Calculated properties

When cubic ZrRhAs [F-43m] is calculated with PET-MAD-S 1.6 (machine-learned potential), the volume per atom is 18.8 Å3/atom.
We ran r2SCAN meta-GGA on the (11-20) surface plane of rhombohedral SrAu₃ [R-3m] (11.7 Å thick) and found that its mean nearest-neighbour distance is 2.869 Å, its film thickness (nucleus to nucleus) is 9.413 Å and its minimum interatomic distance is 2.758 Å.
When the (11-20) surface of La2AuZnSi2 [P-6m2] (8.5 Å film) is calculated with HSE06 hybrid DFT, the calculated band gap is 0.00 eV.
When the (110) surface plane of tetragonal ScZrN₂ [P4/mmm] (4.5 Å thick) is calculated with HSE06 hybrid DFT, the calculated band gap is 0.00 eV.
When tetragonal InSn₂ [I4/mmm] is calculated with r²SCAN+rVV10+SOC, the volume per atom is 26.4 Å3/atom.
When substitutional S on the Se site (S_Se) in monoclinic Sr₃SeTe₂ [C2/m] (1 of 5 replaced) is calculated with r²SCAN+D3(BJ) (remark: doubtful: it includes the strain energy of another functional's geometry), the substitution energy is -0.10 eV.
When trigonal CdZn₂S₃ [P31m] is calculated with PET-OMAD-S (machine-learned potential), the heat of formation is -0.75 eV per atom.
When tetragonal V₄W₃Mn [P4/mmm] is calculated with r²SCAN+rVV10, the electronic density of states near the Fermi level (within about 0.2 eV) is 0.578 states/eV per atom.
We ran HSE06 hybrid DFT on triclinic BaCrP₂O₇ [P-1] and found that its calculated maximum gap around the Fermi energy is 4.354 eV, its calculated E_gap (HOMO-LUMO) is 4.354 eV and its maximum spin magnetic moment on a single atom is 3.339 μB.
We ran r²SCAN+SOC on the (010) surface of Au3In2Sb [Cmcm] (11.1 Å film) and found that its E_vac − E_F is 4.31 eV.
When substitutional Cu on the Pd site (Cu_Pd) in orthorhombic K₂PdS₂ [Immm] (1 of 7 replaced) is calculated with r2SCAN meta-GGA, the net spin magnetic moment per cell is 1 μB and the maximum spin magnetic moment on a single atom is 0.385 μB.
We ran r²SCAN+SOC on a neutral Rh vacancy (V_Rh) (site 2 of 2) in orthorhombic Ba₅Rh₂Au [Fmmm] (32-atom cell, chemical potentials of the pure elements) (remark: doubtful: it includes the strain energy of another functional's geometry) and found that its formation enthalpy is 0.65 eV.
We ran HISS on the (11-20) surface plane of trigonal CaSnTeO₆ [P312] (5.3 Å thick) and found that its calculated smallest direct gap is 4.199 eV.
We ran r²SCAN+SOC on the (110) surface plane of cubic ScPtPdIn [F-43m] (6.9 Å thick) (remark: doubtful: it includes the strain energy of another functional's geometry) and found that its surface formation energy is 1.25 J m-2.
We ran HISS on tetragonal Pb₃Sn₂SeTe₄ [I4/mmm] and found that its calculated band gap is 0.42 eV.
We ran rVV10 on rhombohedral Li₂OsCl₆ [R-3] and found that its volume per atom is 20.9 Å3/atom.
When Ag substituting for Cu in SrCuIn3 [I4mm] (1 in 5) is calculated with DFT (PBEsol), the unit-cell parameter a is 4.527 Å, the c-axis lattice parameter is 11.96 Å, the avg. dopant–NN distance (5 neighbors) is 2.765 Å and the lattice volume change on a per-atom basis is 1.448 %.
We ran vdW-DF3-opt2 on trigonal Zr₂TiSe₆ [P-31m] and found that its electronic density of states near the Fermi level (within about 0.2 eV) is 0.169 states/eV per atom.
When monoclinic BaNiSi₂ [P2₁/m] is calculated with DFT (PBEsol), the electronic density of states near the Fermi level (within about 0.4 eV) is 0.608 states/eV per atom.
We ran TASK on SnPt3S4Se4 [Cm] and found that its m_h* (harmonic average over directions) is 0.487 m0.
When a neutral In-on-Ag antisite defect (In_Ag) (site 4 of 7) in orthorhombic Ag₁₃In₃ [Amm2] (32-atom simulation cell) is calculated with r²SCAN+rVV10, the electronic density of states near the Fermi level (within about 0.4 eV) is 0.257 states/eV per atom.
When orthorhombic Sr₄Hf₄O₁₁ [Pmm2] is calculated with HSE06 hybrid DFT (remark: doubtful: it includes the strain energy of another functional's geometry), the heat of formation is -3.28 eV per atom.
When Re substituting for Au in L12 AuCu3 [Pm-3m] (1 in 8) is calculated with DFT-LDA, the electronic density of states near the Fermi level (within about 0.4 eV) is 0.373 states/eV per atom.
When the (010) surface plane of monoclinic Si₃CSn₂ [Cm] (3.8 Å thick) is calculated with r2SCAN meta-GGA, the electron affinity χ is 4.09 eV.
When orthorhombic Sr₂Pb₂SiGe [Pmn2₁] is calculated with r2SCAN meta-GGA, the Ge–neighbour distance averaged over the 9 closest atoms is 3.256 Å.
When the (001) surface plane of orthorhombic NbPtAu [Cmcm] (11.6 Å thick) is calculated with SevenNet-l3i5 (machine-learned potential), the surface formation energy is 1.32 J m-2.
When a neutral In-on-As antisite defect (In_As) (site 1 of 4) in tetragonal InGa₆As₇ [I-4m2] (28-atom simulation cell) is calculated with DFT (PBEsol) (remark: doubtful), the net spin magnetic moment per cell is 0.293 μB and the maximum spin magnetic moment on a single atom is 0.035 μB.
When Mn5Al [Cmmm] is calculated with WC, the electronic density of states near the Fermi level (within about 0.4 eV) is 1.117 states/eV per atom, the spin polarization near the Fermi level is 41.71 % and the maximum spin magnetic moment on a single atom is 2.505 μB.
We ran r²SCAN-L on the (10-11) surface plane of rhombohedral La₂Pd₆Al [R-3m] (9.6 Å thick) and found that its calculated band gap is 0.00 eV.
We ran HSE06 hybrid DFT on a neutral Ca-on-Al antisite in Ca2RhAl3 [R-3m] (24-atom cell) and found that its electronic density of states near the Fermi level (within about 0.4 eV) is 0.404 states/eV per atom.
We ran DFT (PBEsol) on the (010) surface plane of monoclinic Cd₄ZnS₃Se₂ [Cm] (6.2 Å thick) and found that its calculated smallest direct gap is 1.710 eV.
When BaRh3Ge2 [P6/mmm] is calculated with optB88-vdW (remark: doubtful), the electronic density of states near the Fermi level (within about 0.4 eV) is 0.447 states/eV per atom.